[PBEsol] Pb₃Ge₂HgTe₆ (space group C2/m): bulk elastic modulus = 49 GPa
[SevenNet-l3i5 (machine-learned potential)] GaAlB₂N₄ (space group Cm): bulk elastic modulus = 252 GPa
[HSE06] CoBiS (space group Pmn2₁): bulk elastic modulus = 105 GPa
[PBEsol] InScAl₆N₈ (space group P3m1): bulk elastic modulus = 180 GPa
[PBEsol] Na2ScPS4 (space group P2/m): bulk elastic modulus = 57 GPa
[PET-OMat-S (machine-learned potential)] Pd₅Cd (space group P4/mmm): bulk elastic modulus = 142 GPa
[rigid-ion Morse (force field)] SrCaO₂ (space group Pnma): bulk elastic modulus = 81 GPa
[HSE06] CaAlF₆ (space group Fm-3m): bulk elastic modulus = 59 GPa
[PBEsol] Al4PAsSb2 (space group Amm2): bulk elastic modulus = 64 GPa
[PBEsol] KSbS (space group P2₁/m): bulk elastic modulus = 16 GPa
[PET-MAD-S 1.6 (machine-learned potential)] AgTaNbMo₃ (space group Cmm2): bulk elastic modulus = 159 GPa
[PBEsol] WNi₂Pt₂ (space group C2/m): bulk elastic modulus = 286 GPa
[rev-vdW-DF2] SnPtS₄ (space group P-3m1): bulk elastic modulus = 42 GPa
[PBEsol] NaSrP (space group F-43m): bulk elastic modulus = 35 GPa
[HSE06] La₂TiNbGe₂ (space group P-4m2): bulk elastic modulus = 53 GPa
[r²SCAN] Ni₃PdIn₄ (space group Im-3m): bulk elastic modulus = 135 GPa
[HSE06] YTi₂Fe₃ (space group P4/mmm): bulk elastic modulus = 160 GPa
[PET-OMAD-S (machine-learned potential)] NaZnP (space group P-6m2): bulk elastic modulus = 44 GPa
[Stillinger-Weber (force field)] Cd₄ZnSe₂Te₃ (space group R3m): bulk elastic modulus = 49 GPa
[PET-OMAD-S (machine-learned potential)] ZrGeC₂ (space group P3m1): bulk elastic modulus = 148 GPa
[PBEsol] Sr2ZnSe2F2 (space group P-4m2): bulk elastic modulus = 58 GPa
[PBEsol] V₃Ta₂MoC₆ (space group P4mm): bulk elastic modulus = 325 GPa
[HSE06] Zr₂TeS (space group Pmc2₁): bulk elastic modulus = 88 GPa
[PET-OMat-S (machine-learned potential)] Ti₃Ta₂NbCu₃Ru₃ (space group Cmm2): bulk elastic modulus = 185 GPa